Computed values

When a free-standing ZrO$_2$ slab (parent phase: antipolar orthorhombic Pbca, orientation: (011), cation layers: 8) (10.1 x 5.3 x 5.1 Å reference cell for hkl, uncovered surfaces) is calculated with r2SCAN+rVV10 (remark: the same calculation in HSE06 missed its lab check; the k-mesh can miss a band edge), the ionisation energy from the bulk band edge (mean of both faces) is 6.84 eV.

When a Pca2_1 HfO$_2$ (001) slab in vacuum (4 cation layers) (c as polar axis, positive polar surface functionalized with OH⁻ and negative one with H⁺, areal density 1 per 26 Å² each) is calculated with r2SCAN+rVV10 (remark: not checked against measurements; sensitive to the arrangement of H; the k-mesh can miss a band edge), the ionization energy at the positive polar face is 6.36 eV, the ionisation potential at the negatively polarised face is 6.38 eV, the electron affinity (positive polarization face) is 2.48 eV, the P− surface electron affinity is 2.50 eV and the calculated bandgap energy (counting any surface states) is 3.9 eV.